[r²SCAN+rVV10] La3Ge3Br2 in #12: formation energy = -1.43 eV/atom
[r²SCAN+rVV10] AmLiFr2Cl6 in #225: formation energy = -2.35 eV/atom